{"compound": "Ru", "space_group": "P63/mmc", "system": "ordered alloy with Ta substituting for 1 of 16 Ru atoms, neutral Ru15Ta supercell, space group P-6m2, uniaxial tension along [0001], all other stress components relaxed", "method": "r2SCAN", "remark": "run without spin, though a magnetic state lies lower at the highest stress", "length of the most stretched Ru–Ru bond at 10% tensile strain [Å]": 2.853, "length of the most stretched Ru–Ru bond at 11.2% tensile strain [Å]": 2.935, "length of the most stretched Ru–Ru bond at 12.5% tensile strain [Å]": 3.015, "length of the most stretched Ru–Ru bond at 15% tensile strain [Å]": 3.140}
{"compound": "RuSi", "space_group": "Pm-3m", "system": "sheared along [1-10] on (110), cell otherwise free to relax", "method": "r2SCAN", "remark": "past the first instability in r2SCAN", "length of the most stretched Ru–Ru bond at 14% shear strain [Å]": 3.153, "length of the most stretched Ru–Ru bond at 15.9% shear strain [Å]": 3.194, "length of the most stretched Ru–Ru bond at 17.5% shear strain [Å]": 3.228, "length of the most stretched Ru–Ru bond at 19.2% shear strain [Å]": 3.266, "length of the most stretched Ru–Ru bond at 21% shear strain [Å]": 3.305}